Simulation summary

formula & space group & system & theory & remark & result \\
\hline
amorphous Ta$_2$O$_5$ surface with an OH density of 4.7 nm⁻² & - & reaction Hf(NMe2)4 → HfC8H24N4(H2)* (in which the surface's O-H bond parts, with what it took from the surface in brackets; Hf(NMe2)4 = tetrakis(dimethylamido)hafnium), supercell area 1.27 nm², p$_{gas}$ = 10 Pa & transition-state theory on r2SCAN+rVV10 & this method missed its lab check on sticking probabilities; no saddle was found; one patch of a glass that a learned potential made; the product can fall back, so it assumes a further step that takes 1 s; the slab has a lower form & log10 of the net rate per site in s⁻¹, ignoring competing reactions (150 °C) 4.1; log10 of the net rate per site in s⁻¹, ignoring competing reactions (250 °C) 4.1; log10 of the net rate per site in s⁻¹, ignoring competing reactions (350 °C) 3.4; log10 of the net rate per site in s⁻¹, ignoring competing reactions (450 °C) 0.3 \\
initially bare monoclinic HfO2(-111), then modified (O replaced by 2 Cl: 0.8 per nm²) & - & recoil ejection of Cl from the surface, kick along the outward normal to the Cl atom, which has 2 Cl-Hf bonds to the surface and lies 0.20 Å below the highest atom, 1.31 nm² cell at 0 K & r2SCAN meta-GGA & - & mean length of its Cl-Hf bonds to the surface (before the kick) 2.62 Å; Bader charge of the kicked Cl (before the kick) -0.69 e; mean Bader charge of the Hf bonded to it (before the kick) 2.60 e \\
amorphous Ga-Zn oxide (Ga:Zn = 2:1) & - & Ga atom (neighbours O at 1.87, 1.91, 1.95 and 2.01 Å; nearest metal Ga at 2.81 Å; 1.75 Å from the defect) with the most spin in its sphere at an O vacancy (charge +1; the missing O was bonded to 3 Ga; nearest metals Ga at 1.8 Å, Ga at 1.9 Å, Ga at 2.7 Å, Ga at 3.4 Å and Zn at 3.4 Å) & r2SCAN meta-GGA & a learned potential made the glass; this form is never the stable one in HSE06 & net s spin on the atom (in its PAW sphere) 0.070 electrons; net p spin on the atom (in its PAW sphere) 0.062 electrons; net d spin on the atom (in its PAW sphere) 0.009 electrons \\
gas-phase dissociative electron attachment e⁻ + GaHMe2 → GaHMe + CH3⁻ & - & - & PBE0-D3(BJ)//ωB97X-D3(BJ) & not checked against measurements & thermochemical threshold energy at 0 K 3.21 eV \\
Si0.5Ge0.5(100)-(2×1), with one Cl on each dimer atom & - & reaction PCl3 → PCl2* + Cl* (opening one of the surface's Si-Ge bonds), 1.22 nm² cell & r2SCAN+rVV10 & one random arrangement of the alloy & length of the new P-Ge bond in the product 2.46 Å; length of the new Cl-Si bond in the product 2.07 Å \\
amorphous SiO$_2$ surface with an OH density of 4.1 nm⁻² & - & MoF6 adsorbed on a full inhibitor layer of ethanol (bound by EtOH + OH* → C2H5O* + H2O; 3.4 per nm²), 1.45 nm² of surface per supercell & rev-vdW-DF2//r2SCAN+rVV10 & not checked against measurements; one patch of a glass that a learned potential made; the slab has a lower form & molecular adsorption energy (negative if bound) -0.30 eV \\
adsorbed H$_2$S on a bare monoclinic WO$_3$ (001) surface & - & associative (non-dissociative) adsorption at 0.92 nm⁻² & r2SCAN+rVV10 & - & deformation energy of the surface 0.18 eV; deformation energy of the adsorbate 0.00 eV; interaction energy of the deformed adsorbate and surface -1.06 eV; nonlocal dispersion term of the adsorption energy -0.22 eV; zero-point energy change on adsorption 0.09 eV; highest harmonic wavenumber of the adsorbate 2587 cm-1 \\
dissociative ionization of gas-phase CuCl(NH$_3$) by electron impact to give Cu(NH$_3$)⁺ + Cl + 2e⁻ & - & - & CCSD(T)//ωB97X-D3(BJ) & not checked against measurements & thermochemical threshold energy at 0 K 10.79 eV \\
free pair of neutral silicon and bromine atoms & - & lowest-energy electronic solution found, interaction potential in units of the bare nucleus–nucleus Coulomb energy & scalar-relativistic r2SCAN & not checked against measurements & screening function (1.1 Å apart) 0.00965; screening function (1.2 Å apart) 0.00691; screening function (1.3 Å apart) 0.00472; screening function (1.4 Å apart) 0.00302; screening function (1.5 Å apart) 0.00174; screening function (1.6 Å apart) 0.000787 \\
orthorhombic Pt2 Sc1 Si1 & Cmcm & b > c > a & r2SCAN + Boltzmann transport with electron-phonon scattering & this method missed its lab check & phonon-limited resistivity at 295 K (along a) 19.3 μΩ cm; phonon-limited resistivity at 295 K (along b) 32.6 μΩ cm; phonon-limited resistivity at 295 K (along c) 52.2 μΩ cm; phonon-limited resistivity at 295 K (from the conductivity's mean over directions) 29.5 μΩ cm; electron mean free path at 295 K, as ρλ over the phonon-limited resistivity 7.91 nm \\
clean tungsten (110) surface & - & reaction AlCl3 → AlCl2* + Cl* at a full inhibitor layer of aniline (bound by aniline → C6H6N* + ½ H2; 2.0 per nm²), less one molecule per cell,, 1.48 nm² of surface per supercell & rev-vdW-DF2//r2SCAN+rVV10 & not checked against measurements & transition-state energy (relative to the separated reactants) -2.81 eV; activation barrier (from the adsorbed state) 0.00 eV; reaction energy (from the separated reactants to the adsorbed products) -3.07 eV \\
tetragonal Al4 Ca1 & I4/mmm & r2SCAN-relaxed structure & PBEsol + Boltzmann transport with a constant mean free path & the same calculation in r2SCAN missed its lab check; the mean Hall coefficient's sign depends on the scattering that is assumed; so anisotropic that a polycrystal's value can lie far from the mean & ordinary weak-field Hall coefficient at 295 K (negative if electron-like) (field along a) -4.82 ×10⁻¹⁰ m³/C; ordinary weak-field Hall coefficient at 295 K (negative if electron-like) (field along c) -2.47 ×10⁻¹⁰ m³/C; ordinary weak-field Hall coefficient at 295 K (negative if electron-like) (averaged over directions) -4.04 ×10⁻¹⁰ m³/C \\